First-principles data

crystal; space group; functional; result
orthorhombic Al4 Mg1 Ni1; Pmma, orthorhombic; r²SCAN; "NN Ni–Al separation 2.32 Å; NN Mg–Ni separation 2.58 Å"
tetragonal Al1 Bi1 Cl4 Se1; I-4, tetragonal; r2SCAN+rVV10; "NN Al–Cl separation 2.12 Å; NN Bi–Se separation 2.77 Å"
Nb12RuIn3; Pmmm; r²SCAN; "d_NN(Nb–Nb) 2.45 Å; NN Nb–Ru separation 2.85 Å; NN Nb–In separation 2.92 Å"
Ca3InN; Pm-3m; r²SCAN; "NN Ca–N separation 2.46 Å; NN Ca–In separation 3.48 Å"
Sc5Zr3N8; R-3m; r²SCAN; "NN Sc–N separation 2.26 Å; NN Zr–N separation 2.26 Å"
rhombohedral Mg1 Pd4 Sb2 Sr1; R-3m, rhombohedral; r²SCAN; "NN Mg–Pd separation 2.54 Å; NN Pd–Sb separation 2.65 Å; NN Sr–Pd separation 3.31 Å"
NiIrVS4; Imma; r²SCAN; "NN Ni–S separation 2.21 Å; NN Ir–S separation 2.38 Å; NN V–S separation 2.39 Å"
monoclinic Mo15 N16; Cm, monoclinic; r²SCAN; NN Mo–N separation 2.07 Å